Computed values

Crystal	Space group	System	Functional	Remark	Energy of substitution [eV]
GeSi3	P3	As substituting for Ge (site 3 of 3), 1 in 9	rSCAN	doubtful: it includes the strain energy of another functional's geometry	0.5
trigonal GeBi$_2$Sb$_2$Te$_7$	P3m1	substitutional Sn on the Bi site (site 1 of 2), on 1 of 6 sublattice sites	rev-vdW-DF2	-	0.1